crystal & symmetry & system & functional & remark & result \\
\hline
ScCu$_{2}$Zn$_{10}$ & P-1 & neutral interstitial C, supercell of 26 atoms & PBEsol & - & electronic DOS in a window of about ±0.4 eV centered on the Fermi energy 0.302 states/eV per atom \\
yttrium(III) telluride & Fddd & (001) slab, 6.4 Å thick film & r2SCAN & - & surface energy 0.45 J m-2 \\
delta-AuSn & P63/mmc & Si substituting for Sn, 12.5% Si & PBEsol & - & electronic DOS in a window of about ±0.4 eV centered on the Fermi energy 0.360 states/eV per atom \\
Sc$_{2}$SbAsS$_{6}$ & Pm & - & LDA & - & bulk modulus B$_{0}$ 43 GPa \\
RuRhCo$_{2}$Ni & Cm & - & r2SCAN & - & average distance d$_{avg}$ from Co to the 12 nearest atoms 2.577 Å; average distance d$_{avg}$ from Ni to the 12 nearest atoms 2.576 Å \\
HfH$_{2}$Se$_{2}$ & C2/m & (110) slab, 13.2 Å thick film & HSE06 & - & surface energy 0.34 J m-2 \\
Ge2Si5C & Cm & (010) surface, 3.7 Å film & r²SCAN+D3(BJ)+SOC & - & IP 4.90 eV \\
ScAg5 & P4/mmm & Zn substituting for Ag (next to 9 Ag and 1 Sc), 1 in 20 & MS-PBEl & doubtful: it includes the strain energy of another functional's geometry & energy of substitution -0.12 eV \\
aluminum & I4/mmm & substitutional Ru atom, x_Ru = 1.56% & r2SCAN & - & unit-cell parameter a 2.815 Å; cell length c 3.989 Å; average nearest-neighbor distance at the 12-coordinate dopant site 2.745 Å; relative change in mean atomic volume -0.670 % \\
Ca2AgGa3Ge4 & P-4m2 & - & mBEEF & - & electronic DOS in a window of about ±0.4 eV centered on the Fermi energy 0.320 states/eV per atom \\
VCrMnSi & F-43m & - & PBEsol & - & ΔH$_{f}$ -0.44 eV atom⁻¹ \\
ordered Sc$_{2}$Si$_{0.5}$Ge$_{1.5}$O$_{7}$ & R-3m & - & r2SCAN & - & volume 9.9 Å3/atom \\